Relaxed structures from a DFT study of atomic O adsorbed on Ir(211) precovered with 5.5 O per nm²

They can include metastable forms and reference structures, such as a clean host or a free molecule. Learned potentials proposed many of the starting structures, and made any amorphous part.

A slab (Ir120O11), relaxed in rev-vdW-DF2 with the first 60 atoms held:
131
Lattice="13.643 0 0 -2.7286 13.3674 0 0 0 22.5" pbc="T T F"
Ir 6.822 0 6
Ir -0.273 1.337 6
Ir 6.276 2.674 6
Ir -0.819 4.01 6
Ir 5.73 5.347 6
Ir -1.364 6.684 6
Ir 5.184 8.02 6
Ir -1.91 9.357 6
Ir 4.639 10.694 6
Ir -2.456 12.031 6
Ir 2.183 0.446 6.788
Ir 8.732 1.782 6.788
Ir 1.637 3.119 6.788
Ir 8.186 4.456 6.788
Ir 1.091 5.792 6.788
Ir 7.64 7.129 6.788
Ir 0.546 8.466 6.788
Ir 7.094 9.803 6.788
Ir 0 11.139 6.788
Ir 6.549 12.476 6.788
Ir 11.187 0.891 7.575
Ir 4.093 2.228 7.575
Ir 10.642 3.565 7.575
Ir 3.547 4.901 7.575
Ir 10.096 6.238 7.575
Ir 3.002 7.575 7.575
Ir 9.55 8.912 7.575
Ir 2.456 10.248 7.575
Ir 9.004 11.585 7.575
Ir 1.91 12.922 7.575
Ir 0 0 8.363
Ir 6.549 1.337 8.363
Ir -0.546 2.674 8.363
Ir 6.003 4.01 8.363
Ir -1.091 5.347 8.363
Ir 5.457 6.684 8.363
Ir -1.637 8.02 8.363
Ir 4.912 9.357 8.363
Ir -2.183 10.694 8.363
Ir 4.366 12.031 8.363
Ir 9.004 0.446 9.151
Ir 1.91 1.782 9.151
Ir 8.459 3.119 9.151
Ir 1.364 4.456 9.151
Ir 7.913 5.792 9.151
Ir 0.819 7.129 9.151
Ir 7.367 8.466 9.151
Ir 0.273 9.803 9.151
Ir 6.822 11.139 9.151
Ir -0.273 12.476 9.151
Ir 4.366 0.891 9.938
Ir 10.914 2.228 9.938
Ir 3.82 3.565 9.938
Ir 10.369 4.901 9.938
Ir 3.274 6.238 9.938
Ir 9.823 7.575 9.938
Ir 2.729 8.912 9.938
Ir 9.277 10.248 9.938
Ir 2.183 11.585 9.938
Ir 8.732 12.922 9.938
Ir 13.344 1.322 10.71
Ir 6.258 2.668 10.701
Ir 12.798 4.002 10.699
Ir 5.698 5.352 10.714
Ir 12.255 6.68 10.704
Ir 5.158 8.008 10.709
Ir 11.71 9.354 10.702
Ir 4.611 10.7 10.716
Ir 11.157 12.036 10.725
Ir 4.07 13.357 10.714
Ir 2.174 0.446 11.444
Ir 7.626 7.13 11.441
Ir 6.536 12.467 11.442
Ir 8.71 1.771 11.492
Ir 1.616 3.111 11.48
Ir 8.153 4.46 11.484
Ir 1.057 5.784 11.463
Ir 0.522 8.463 11.475
Ir 7.063 9.797 11.497
Ir -0.038 11.144 11.486
Ir 11.201 0.89 12.29
Ir 4.088 2.246 12.285
Ir 10.65 3.577 12.276
Ir 3.552 4.909 12.298
Ir 10.086 6.231 12.297
Ir 3.005 7.567 12.299
Ir 9.54 8.905 12.296
Ir 2.464 10.236 12.28
Ir 9.008 11.57 12.298
Ir 1.927 12.917 12.287
Ir 6.541 1.349 13.079
Ir -0.544 2.7 13.087
Ir 6.005 3.977 13.093
Ir -1.088 5.35 13.099
Ir -1.629 8.017 13.109
Ir 4.891 9.358 13.079
Ir 11.457 10.666 13.078
Ir 4.349 12.042 13.148
Ir 13.626 0.001 13.151
Ir 5.429 6.668 13.187
Ir 9.036 0.483 13.848
Ir 1.889 1.813 13.806
Ir 8.429 3.141 13.772
Ir 1.334 4.449 13.77
Ir 7.898 5.766 13.812
Ir 0.783 7.119 13.768
Ir 7.338 8.492 13.82
Ir 0.239 9.782 13.773
Ir 6.824 11.097 13.822
Ir -0.228 12.462 13.851
Ir 4.406 0.823 14.607
Ir 10.868 2.173 14.585
Ir 10.369 4.95 14.649
Ir 2.714 8.859 14.646
Ir 2.083 11.624 14.596
Ir 8.691 13.012 14.617
Ir 3.79 3.611 14.65
Ir 3.194 6.232 14.694
Ir 9.938 7.579 14.69
Ir 9.293 10.167 14.653
O 1.131 0.217 14.864
O 6.601 6.92 14.888
O 5.495 12.27 14.864
O 9.36 11.77 15.843
O 4.463 2.185 15.883
O 11.039 3.518 15.877
O 2.769 10.434 15.871
O 3.761 4.934 16.032
O 10.425 6.271 16.042
O 9.916 8.998 16.031
O 3.145 7.626 16.051

A slab (Ir120O11), relaxed in rev-vdW-DF2 with the first 60 atoms held:
131
Lattice="13.643 0 0 -2.7286 13.3674 0 0 0 22.5" pbc="T T F"
Ir 6.822 0 6
Ir -0.273 1.337 6
Ir 6.276 2.674 6
Ir -0.819 4.01 6
Ir 5.73 5.347 6
Ir -1.364 6.684 6
Ir 5.184 8.02 6
Ir -1.91 9.357 6
Ir 4.639 10.694 6
Ir -2.456 12.031 6
Ir 2.183 0.446 6.788
Ir 8.732 1.782 6.788
Ir 1.637 3.119 6.788
Ir 8.186 4.456 6.788
Ir 1.091 5.792 6.788
Ir 7.64 7.129 6.788
Ir 0.546 8.466 6.788
Ir 7.094 9.803 6.788
Ir 0 11.139 6.788
Ir 6.549 12.476 6.788
Ir 11.187 0.891 7.575
Ir 4.093 2.228 7.575
Ir 10.642 3.565 7.575
Ir 3.547 4.901 7.575
Ir 10.096 6.238 7.575
Ir 3.002 7.575 7.575
Ir 9.55 8.912 7.575
Ir 2.456 10.248 7.575
Ir 9.004 11.585 7.575
Ir 1.91 12.922 7.575
Ir 0 0 8.363
Ir 6.549 1.337 8.363
Ir -0.546 2.674 8.363
Ir 6.003 4.01 8.363
Ir -1.091 5.347 8.363
Ir 5.457 6.684 8.363
Ir -1.637 8.02 8.363
Ir 4.912 9.357 8.363
Ir -2.183 10.694 8.363
Ir 4.366 12.031 8.363
Ir 9.004 0.446 9.151
Ir 1.91 1.782 9.151
Ir 8.459 3.119 9.151
Ir 1.364 4.456 9.151
Ir 7.913 5.792 9.151
Ir 0.819 7.129 9.151
Ir 7.367 8.466 9.151
Ir 0.273 9.803 9.151
Ir 6.822 11.139 9.151
Ir -0.273 12.476 9.151
Ir 4.366 0.891 9.938
Ir 10.914 2.228 9.938
Ir 3.82 3.565 9.938
Ir 10.369 4.901 9.938
Ir 3.274 6.238 9.938
Ir 9.823 7.575 9.938
Ir 2.729 8.912 9.938
Ir 9.277 10.248 9.938
Ir 2.183 11.585 9.938
Ir 8.732 12.922 9.938
Ir 13.337 1.34 10.719
Ir 6.248 2.67 10.708
Ir 12.794 3.996 10.718
Ir 5.702 5.341 10.708
Ir 12.25 6.678 10.704
Ir 5.151 8.014 10.707
Ir 11.704 9.352 10.709
Ir 4.606 10.688 10.707
Ir 11.159 12.026 10.704
Ir 4.061 13.362 10.707
Ir 1.623 3.117 11.441
Ir 2.147 0.447 11.485
Ir 8.697 1.775 11.466
Ir 8.157 4.449 11.47
Ir 1.059 5.778 11.485
Ir 7.609 7.124 11.467
Ir 0.517 8.457 11.471
Ir 7.063 9.795 11.466
Ir -0.029 11.136 11.471
Ir 6.518 12.471 11.469
Ir 11.194 0.894 12.3
Ir 4.087 2.222 12.293
Ir 10.65 3.563 12.299
Ir 3.539 4.905 12.292
Ir 10.099 6.239 12.29
Ir 3.012 7.577 12.294
Ir 9.557 8.912 12.294
Ir 2.458 10.247 12.292
Ir 9.008 11.585 12.291
Ir 1.921 12.922 12.294
Ir 6.554 1.337 13.101
Ir 6.005 4.012 13.102
Ir 12.54 5.38 13.09
Ir 5.468 6.686 13.102
Ir -1.627 8.027 13.109
Ir 4.921 9.356 13.104
Ir -2.171 10.69 13.109
Ir 4.371 12.03 13.103
Ir 10.918 13.331 13.091
Ir 13.069 2.667 13.183
Ir 8.981 0.436 13.771
Ir 1.905 1.755 13.813
Ir 8.433 3.117 13.77
Ir 1.346 4.477 13.813
Ir 7.897 5.791 13.77
Ir 0.822 7.123 13.773
Ir 7.356 8.464 13.773
Ir 0.256 9.798 13.771
Ir 6.805 11.133 13.771
Ir -0.273 12.481 13.773
Ir 4.362 0.916 14.655
Ir 10.825 2.211 14.663
Ir 3.905 3.583 14.659
Ir 10.339 4.901 14.654
Ir 3.281 6.212 14.655
Ir 9.807 7.572 14.652
Ir 2.711 8.926 14.651
Ir 9.261 10.244 14.653
Ir 2.173 11.562 14.651
Ir 8.704 12.906 14.654
O 0.596 2.904 14.885
O 11.392 0.929 15.991
O 4.409 2.286 16.007
O 10.835 3.609 15.997
O 3.858 4.972 16.009
O 10.356 6.295 15.991
O 3.32 7.64 15.954
O 9.804 8.964 15.99
O 2.698 10.298 16.012
O 9.268 11.636 15.992
O 2.227 12.986 15.954

A slab (Ir120O11), relaxed in rev-vdW-DF2 with the first 60 atoms held:
131
Lattice="13.643 0 0 -2.7286 13.3674 0 0 0 22.5" pbc="T T F"
Ir 6.822 0 6
Ir -0.273 1.337 6
Ir 6.276 2.674 6
Ir -0.819 4.01 6
Ir 5.73 5.347 6
Ir -1.364 6.684 6
Ir 5.184 8.02 6
Ir -1.91 9.357 6
Ir 4.639 10.694 6
Ir -2.456 12.031 6
Ir 2.183 0.446 6.788
Ir 8.732 1.782 6.788
Ir 1.637 3.119 6.788
Ir 8.186 4.456 6.788
Ir 1.091 5.792 6.788
Ir 7.64 7.129 6.788
Ir 0.546 8.466 6.788
Ir 7.094 9.803 6.788
Ir 0 11.139 6.788
Ir 6.549 12.476 6.788
Ir 11.187 0.891 7.575
Ir 4.093 2.228 7.575
Ir 10.642 3.565 7.575
Ir 3.547 4.901 7.575
Ir 10.096 6.238 7.575
Ir 3.002 7.575 7.575
Ir 9.55 8.912 7.575
Ir 2.456 10.248 7.575
Ir 9.004 11.585 7.575
Ir 1.91 12.922 7.575
Ir 0 0 8.363
Ir 6.549 1.337 8.363
Ir -0.546 2.674 8.363
Ir 6.003 4.01 8.363
Ir -1.091 5.347 8.363
Ir 5.457 6.684 8.363
Ir -1.637 8.02 8.363
Ir 4.912 9.357 8.363
Ir -2.183 10.694 8.363
Ir 4.366 12.031 8.363
Ir 9.004 0.446 9.151
Ir 1.91 1.782 9.151
Ir 8.459 3.119 9.151
Ir 1.364 4.456 9.151
Ir 7.913 5.792 9.151
Ir 0.819 7.129 9.151
Ir 7.367 8.466 9.151
Ir 0.273 9.803 9.151
Ir 6.822 11.139 9.151
Ir -0.273 12.476 9.151
Ir 4.366 0.891 9.938
Ir 10.914 2.228 9.938
Ir 3.82 3.565 9.938
Ir 10.369 4.901 9.938
Ir 3.274 6.238 9.938
Ir 9.823 7.575 9.938
Ir 2.729 8.912 9.938
Ir 9.277 10.248 9.938
Ir 2.183 11.585 9.938
Ir 8.732 12.922 9.938
Ir 13.34 1.322 10.716
Ir 6.248 2.666 10.707
Ir 12.799 4.004 10.702
Ir 5.7 5.342 10.704
Ir 12.25 6.682 10.71
Ir 5.152 8.021 10.721
Ir 11.709 9.354 10.695
Ir 4.608 10.679 10.718
Ir 11.159 12.03 10.726
Ir 4.066 13.363 10.702
Ir 2.167 0.443 11.439
Ir 7.079 9.806 11.447
Ir 8.7 1.773 11.468
Ir 1.608 3.104 11.486
Ir 8.153 4.45 11.468
Ir 1.063 5.784 11.469
Ir 7.607 7.131 11.489
Ir 0.517 8.461 11.463
Ir -0.026 11.14 11.485
Ir 6.51 12.463 11.48
Ir 11.191 0.893 12.298
Ir 4.08 2.23 12.293
Ir 10.637 3.561 12.291
Ir 3.553 4.9 12.293
Ir 10.107 6.225 12.278
Ir 3.001 7.577 12.299
Ir 9.562 8.91 12.279
Ir 2.468 10.245 12.302
Ir 9 11.605 12.297
Ir 1.902 12.916 12.293
Ir 6.546 1.346 13.107
Ir 13.085 2.704 13.093
Ir 6.016 4.007 13.107
Ir -1.09 5.353 13.106
Ir 5.453 6.651 13.084
Ir -1.622 8.024 13.104
Ir -2.174 10.651 13.09
Ir 4.353 12.061 13.09
Ir 4.878 9.34 13.164
Ir 10.886 13.358 13.178
Ir 8.969 0.44 13.768
Ir 1.89 1.802 13.813
Ir 8.431 3.113 13.768
Ir 1.359 4.447 13.772
Ir 7.89 5.768 13.774
Ir 0.791 7.116 13.767
Ir 0.26 9.806 13.77
Ir 6.789 11.162 13.808
Ir -0.286 12.453 13.81
Ir 7.425 8.448 13.851
Ir 10.368 4.859 14.643
Ir 9.767 7.611 14.584
Ir 9.33 10.168 14.608
Ir 4.448 0.91 14.661
Ir 10.897 2.243 14.68
Ir 3.824 3.539 14.657
Ir 3.244 6.241 14.656
Ir 2.648 8.869 14.662
Ir 2.16 11.617 14.656
Ir 8.633 12.961 14.657
O 1.13 0.232 14.886
O 6.041 9.56 14.86
O 10.425 6.432 15.879
O 9.332 11.537 15.876
O 11.429 0.942 16.02
O 4.401 2.299 16.01
O 10.87 3.637 16.034
O 3.86 4.963 15.962
O 3.18 7.605 16.022
O 2.706 10.302 15.956
O 2.21 12.981 16.015

A slab (Ir120O11), relaxed in rev-vdW-DF2 with the first 60 atoms held:
131
Lattice="13.643 0 0 -2.7286 13.3674 0 0 0 22.5" pbc="T T F"
Ir 6.822 0 6
Ir -0.273 1.337 6
Ir 6.276 2.674 6
Ir -0.819 4.01 6
Ir 5.73 5.347 6
Ir -1.364 6.684 6
Ir 5.184 8.02 6
Ir -1.91 9.357 6
Ir 4.639 10.694 6
Ir -2.456 12.031 6
Ir 2.183 0.446 6.788
Ir 8.732 1.782 6.788
Ir 1.637 3.119 6.788
Ir 8.186 4.456 6.788
Ir 1.091 5.792 6.788
Ir 7.64 7.129 6.788
Ir 0.546 8.466 6.788
Ir 7.094 9.803 6.788
Ir 0 11.139 6.788
Ir 6.549 12.476 6.788
Ir 11.187 0.891 7.575
Ir 4.093 2.228 7.575
Ir 10.642 3.565 7.575
Ir 3.547 4.901 7.575
Ir 10.096 6.238 7.575
Ir 3.002 7.575 7.575
Ir 9.55 8.912 7.575
Ir 2.456 10.248 7.575
Ir 9.004 11.585 7.575
Ir 1.91 12.922 7.575
Ir 0 0 8.363
Ir 6.549 1.337 8.363
Ir -0.546 2.674 8.363
Ir 6.003 4.01 8.363
Ir -1.091 5.347 8.363
Ir 5.457 6.684 8.363
Ir -1.637 8.02 8.363
Ir 4.912 9.357 8.363
Ir -2.183 10.694 8.363
Ir 4.366 12.031 8.363
Ir 9.004 0.446 9.151
Ir 1.91 1.782 9.151
Ir 8.459 3.119 9.151
Ir 1.364 4.456 9.151
Ir 7.913 5.792 9.151
Ir 0.819 7.129 9.151
Ir 7.367 8.466 9.151
Ir 0.273 9.803 9.151
Ir 6.822 11.139 9.151
Ir -0.273 12.476 9.151
Ir 4.366 0.891 9.938
Ir 10.914 2.228 9.938
Ir 3.82 3.565 9.938
Ir 10.369 4.901 9.938
Ir 3.274 6.238 9.938
Ir 9.823 7.575 9.938
Ir 2.729 8.912 9.938
Ir 9.277 10.248 9.938
Ir 2.183 11.585 9.938
Ir 8.732 12.922 9.938
Ir 6.795 0 10.714
Ir 13.339 1.334 10.706
Ir 6.248 2.667 10.716
Ir 12.799 4.011 10.72
Ir 5.701 5.34 10.701
Ir 12.252 6.67 10.718
Ir 5.158 8.01 10.712
Ir 11.706 9.355 10.701
Ir 4.608 10.689 10.705
Ir 11.154 12.023 10.706
Ir 1.076 5.79 11.447
Ir 2.147 0.44 11.473
Ir 8.714 1.781 11.456
Ir 1.61 3.108 11.511
Ir 8.155 4.448 11.461
Ir 7.616 7.121 11.466
Ir 0.508 8.462 11.485
Ir 7.06 9.795 11.464
Ir -0.035 11.148 11.488
Ir 6.517 12.472 11.468
Ir 11.18 0.89 12.291
Ir 4.1 2.217 12.271
Ir 10.648 3.566 12.302
Ir 3.561 4.9 12.284
Ir 10.104 6.238 12.299
Ir 2.994 7.59 12.282
Ir 9.555 8.915 12.292
Ir 2.462 10.255 12.293
Ir 9.002 11.579 12.292
Ir 1.907 12.917 12.282
Ir 6.542 1.334 13.133
Ir 13.097 2.644 13.091
Ir 6.018 4.02 13.103
Ir 5.47 6.675 13.106
Ir 11.992 8.045 13.091
Ir 4.919 9.351 13.103
Ir -2.171 10.703 13.109
Ir 4.375 12.025 13.109
Ir 10.882 13.355 13.078
Ir 12.516 5.344 13.162
Ir 8.977 0.443 13.767
Ir 1.852 1.772 13.847
Ir 8.43 3.102 13.764
Ir 7.891 5.79 13.767
Ir 0.801 7.163 13.804
Ir 7.35 8.465 13.769
Ir 0.265 9.815 13.77
Ir 6.807 11.133 13.771
Ir 1.427 4.418 13.852
Ir -0.319 12.437 13.853
Ir 4.474 0.868 14.641
Ir 3.795 3.638 14.602
Ir 3.318 6.192 14.595
Ir 10.884 2.214 14.66
Ir 10.283 4.878 14.662
Ir 9.791 7.581 14.656
Ir 2.711 8.937 14.65
Ir 9.262 10.241 14.655
Ir 2.242 11.575 14.686
Ir 8.706 12.919 14.654
O 0.062 5.561 14.852
O 2.354 0.464 15.285
O 4.531 2.49 15.854
O 3.336 7.517 15.914
O 11.429 0.936 15.999
O 10.826 3.6 16.002
O 10.288 6.282 15.992
O 9.795 8.964 16.002
O 2.792 10.271 16.022
O 9.256 11.637 15.987
O 2.375 12.974 15.983

A slab (Ir120O11), relaxed in rev-vdW-DF2 with the first 60 atoms held:
131
Lattice="13.643 0 0 -2.7286 13.3674 0 0 0 22.5" pbc="T T F"
Ir 6.822 0 6
Ir -0.273 1.337 6
Ir 6.276 2.674 6
Ir -0.819 4.01 6
Ir 5.73 5.347 6
Ir -1.364 6.684 6
Ir 5.184 8.02 6
Ir -1.91 9.357 6
Ir 4.639 10.694 6
Ir -2.456 12.031 6
Ir 2.183 0.446 6.788
Ir 8.732 1.782 6.788
Ir 1.637 3.119 6.788
Ir 8.186 4.456 6.788
Ir 1.091 5.792 6.788
Ir 7.64 7.129 6.788
Ir 0.546 8.466 6.788
Ir 7.094 9.803 6.788
Ir 0 11.139 6.788
Ir 6.549 12.476 6.788
Ir 11.187 0.891 7.575
Ir 4.093 2.228 7.575
Ir 10.642 3.565 7.575
Ir 3.547 4.901 7.575
Ir 10.096 6.238 7.575
Ir 3.002 7.575 7.575
Ir 9.55 8.912 7.575
Ir 2.456 10.248 7.575
Ir 9.004 11.585 7.575
Ir 1.91 12.922 7.575
Ir 0 0 8.363
Ir 6.549 1.337 8.363
Ir -0.546 2.674 8.363
Ir 6.003 4.01 8.363
Ir -1.091 5.347 8.363
Ir 5.457 6.684 8.363
Ir -1.637 8.02 8.363
Ir 4.912 9.357 8.363
Ir -2.183 10.694 8.363
Ir 4.366 12.031 8.363
Ir 9.004 0.446 9.151
Ir 1.91 1.782 9.151
Ir 8.459 3.119 9.151
Ir 1.364 4.456 9.151
Ir 7.913 5.792 9.151
Ir 0.819 7.129 9.151
Ir 7.367 8.466 9.151
Ir 0.273 9.803 9.151
Ir 6.822 11.139 9.151
Ir -0.273 12.476 9.151
Ir 4.366 0.891 9.938
Ir 10.914 2.228 9.938
Ir 3.82 3.565 9.938
Ir 10.369 4.901 9.938
Ir 3.274 6.238 9.938
Ir 9.823 7.575 9.938
Ir 2.729 8.912 9.938
Ir 9.277 10.248 9.938
Ir 2.183 11.585 9.938
Ir 8.732 12.922 9.938
Ir 13.343 1.328 10.713
Ir 6.244 2.676 10.713
Ir 12.797 4.006 10.706
Ir 5.699 5.331 10.717
Ir 12.255 6.677 10.706
Ir 5.159 8.016 10.7
Ir 11.701 9.354 10.708
Ir 4.61 10.695 10.722
Ir 11.16 12.026 10.699
Ir 4.066 13.355 10.713
Ir 8.169 4.452 11.44
Ir 6.533 12.48 11.448
Ir 2.16 0.44 11.469
Ir 8.696 1.778 11.495
Ir 1.602 3.112 11.463
Ir 1.067 5.786 11.471
Ir 7.609 7.114 11.485
Ir 0.516 8.462 11.466
Ir 7.063 9.803 11.492
Ir -0.03 11.131 11.459
Ir 11.185 0.906 12.291
Ir 4.098 2.231 12.299
Ir 10.633 3.566 12.295
Ir 3.553 4.897 12.3
Ir 10.084 6.236 12.293
Ir 3.002 7.573 12.29
Ir 9.563 8.901 12.278
Ir 2.462 10.253 12.3
Ir 9.017 11.585 12.282
Ir 1.918 12.919 12.298
Ir 6.532 1.331 13.079
Ir -0.541 2.671 13.099
Ir -1.086 5.348 13.105
Ir 5.448 6.711 13.095
Ir -1.631 8.023 13.098
Ir 4.91 9.333 13.088
Ir -2.167 10.702 13.101
Ir -2.715 13.358 13.101
Ir 5.971 4.011 13.183
Ir 4.34 12.012 13.165
Ir 8.992 0.492 13.822
Ir 1.883 1.778 13.769
Ir 8.448 3.085 13.82
Ir 1.339 4.451 13.771
Ir 7.888 5.808 13.81
Ir 0.799 7.127 13.77
Ir 7.356 8.439 13.774
Ir 0.251 9.793 13.769
Ir 6.886 11.122 13.849
Ir -0.298 12.469 13.767
Ir 9.843 7.525 14.646
Ir 9.232 10.292 14.586
Ir 8.793 12.85 14.607
Ir 4.323 0.885 14.657
Ir 10.909 2.294 14.652
Ir 3.733 3.546 14.665
Ir 10.475 4.937 14.689
Ir 3.244 6.239 14.656
Ir 2.704 8.899 14.657
Ir 2.101 11.563 14.663
O 7.149 4.238 14.886
O 5.519 12.252 14.855
O 11.588 0.858 15.869
O 9.917 9.113 15.867
O 4.279 2.265 16.005
O 11.013 3.624 16.024
O 3.738 4.946 15.998
O 10.404 6.333 16.04
O 3.264 7.629 15.997
O 2.656 10.285 15.999
O 2.113 12.964 15.994

A slab (Ir120O10), relaxed in rev-vdW-DF2 with the first 60 atoms held:
130
Lattice="13.643 0 0 -2.7286 13.3674 0 0 0 22.5" pbc="T T F"
Ir 6.822 0 6
Ir -0.273 1.337 6
Ir 6.276 2.674 6
Ir -0.819 4.01 6
Ir 5.73 5.347 6
Ir -1.364 6.684 6
Ir 5.184 8.02 6
Ir -1.91 9.357 6
Ir 4.639 10.694 6
Ir -2.456 12.031 6
Ir 2.183 0.446 6.788
Ir 8.732 1.782 6.788
Ir 1.637 3.119 6.788
Ir 8.186 4.456 6.788
Ir 1.091 5.792 6.788
Ir 7.64 7.129 6.788
Ir 0.546 8.466 6.788
Ir 7.094 9.803 6.788
Ir 0 11.139 6.788
Ir 6.549 12.476 6.788
Ir 11.187 0.891 7.575
Ir 4.093 2.228 7.575
Ir 10.642 3.565 7.575
Ir 3.547 4.901 7.575
Ir 10.096 6.238 7.575
Ir 3.002 7.575 7.575
Ir 9.55 8.912 7.575
Ir 2.456 10.248 7.575
Ir 9.004 11.585 7.575
Ir 1.91 12.922 7.575
Ir 0 0 8.363
Ir 6.549 1.337 8.363
Ir -0.546 2.674 8.363
Ir 6.003 4.01 8.363
Ir -1.091 5.347 8.363
Ir 5.457 6.684 8.363
Ir -1.637 8.02 8.363
Ir 4.912 9.357 8.363
Ir -2.183 10.694 8.363
Ir 4.366 12.031 8.363
Ir 9.004 0.446 9.151
Ir 1.91 1.782 9.151
Ir 8.459 3.119 9.151
Ir 1.364 4.456 9.151
Ir 7.913 5.792 9.151
Ir 0.819 7.129 9.151
Ir 7.367 8.466 9.151
Ir 0.273 9.803 9.151
Ir 6.822 11.139 9.151
Ir -0.273 12.476 9.151
Ir 4.366 0.891 9.938
Ir 10.914 2.228 9.938
Ir 3.82 3.565 9.938
Ir 10.369 4.901 9.938
Ir 3.274 6.238 9.938
Ir 9.823 7.575 9.938
Ir 2.729 8.912 9.938
Ir 9.277 10.248 9.938
Ir 2.183 11.585 9.938
Ir 8.732 12.922 9.938
Ir 13.333 1.34 10.717
Ir 6.248 2.669 10.709
Ir 12.797 3.993 10.723
Ir 5.701 5.341 10.707
Ir 12.253 6.68 10.703
Ir 5.15 8.012 10.706
Ir 11.706 9.352 10.708
Ir 4.606 10.689 10.708
Ir 11.161 12.029 10.706
Ir 4.061 13.361 10.71
Ir 1.63 3.117 11.438
Ir 2.15 0.448 11.482
Ir 8.695 1.776 11.47
Ir 8.156 4.447 11.47
Ir 1.058 5.777 11.485
Ir 7.605 7.122 11.464
Ir 0.519 8.459 11.472
Ir 7.062 9.795 11.466
Ir -0.031 11.136 11.469
Ir 6.517 12.467 11.47
Ir 11.205 0.899 12.296
Ir 4.086 2.223 12.293
Ir 10.649 3.577 12.294
Ir 3.536 4.904 12.292
Ir 10.094 6.241 12.291
Ir 3.008 7.576 12.294
Ir 9.552 8.912 12.294
Ir 2.455 10.245 12.292
Ir 9.015 11.577 12.287
Ir 1.918 12.921 12.294
Ir 6.548 1.333 13.097
Ir 6.007 4.011 13.109
Ir 12.539 5.378 13.09
Ir 5.463 6.685 13.102
Ir -1.629 8.029 13.116
Ir 4.92 9.353 13.108
Ir -2.175 10.693 13.11
Ir 4.363 12.03 13.098
Ir -2.719 13.341 13.09
Ir 13.087 2.665 13.179
Ir 9.026 0.441 13.786
Ir 1.903 1.756 13.813
Ir 8.416 3.123 13.771
Ir 1.343 4.475 13.813
Ir 7.885 5.784 13.768
Ir 0.819 7.121 13.773
Ir 7.342 8.462 13.769
Ir 0.256 9.801 13.772
Ir 6.786 11.112 13.769
Ir -0.276 12.481 13.772
Ir 10.822 2.125 14.608
Ir 10.327 4.957 14.638
Ir 9.263 10.198 14.641
Ir 8.642 12.968 14.598
Ir 4.361 0.909 14.659
Ir 3.9 3.585 14.659
Ir 3.281 6.213 14.656
Ir 9.81 7.576 14.679
Ir 2.71 8.926 14.652
Ir 2.171 11.568 14.655
O 0.596 2.906 14.896
O 10.943 3.509 15.862
O 9.272 11.766 15.883
O 4.393 2.283 16.007
O 3.847 4.97 16.012
O 10.32 6.276 16.033
O 3.306 7.639 15.959
O 9.764 8.973 16.031
O 2.695 10.299 16.012
O 2.204 12.982 15.97
